We ran r2SCAN+rVV10 on CaLuPt (space group Cmcm) and found that its net magnetic moment is 0.00 μB/atom. When ThAlCN (space group P4/nmm) is calculated with r2SCAN+rVV10, the net magnetic moment is 0.00 μB/atom. We ran r2SCAN on AuAs<sub>4</sub> (space group P2<sub>1</sub>/c) and found that its net magnetic moment is 0.00 μB/atom. When K<sub>4</sub>NaAlO<sub>4</sub> (space group I-4) is calculated with PBE, the net magnetic moment is 0.00 μB/atom. We ran r2SCAN+rVV10 on RhSeF (space group C2/m) and found that its net magnetic moment is 0.00 μB/atom. When KZrTe<sub>2</sub> (space group R-3m) is calculated with r2SCAN+rVV10, the net magnetic moment is 0.11 μB/atom. When RbVTeO<sub>6</sub> (space group P3) is calculated with r2SCAN+U, the net magnetic moment is 0.00 μB/atom. We ran r2SCAN on Mn<sub>3</sub>Fe<sub>6</sub>Ga<sub>3</sub>Ge<sub>2</sub> (space group Pmm2) and found that its net magnetic moment is 1.73 μB/atom.